Simulation summary

Formula	Case	Theory	Remark	Result
clean Ti(0001)	surface Ti atom (bonded to 9 Ti, and to Cl and Si of the adsorbate; 0.1 Å above the adsorbate-free surface's top heavy atom) beside reacted SiMe3Cl (split into C3H7Si (on Ti), 2 × H (on Ti) and Cl (on Ti)), 0.84 nm⁻² coverage	r²SCAN on r²SCAN+rVV10 geometries	other products may be lower	Ti Bader charge (ground state) 0.51 e; final-state Bader charge of Ti, including the core-hole charge -0.17 e
elementary step cyclo[CH(O)CH<sub>2</sub>CH<sub>2</sub>CHCHCH<sub>2</sub>CH<sub>2</sub>CH]* → 1,5-COD* + O* over Pt(111)	cod: 1,5-cyclooctadiene	optB88-vdW//rev-vdW-DF2	not checked against measurements	ΔE<sub>r</sub> (each adsorbed species calculated separately) -0.24 eV